crystal & space group & method & calculated band-gap energy [eV] \\
\hline
Ca5Mg3Si4 & P-43m, #215 & hybrid DFT (HSE06) & 1.2 \\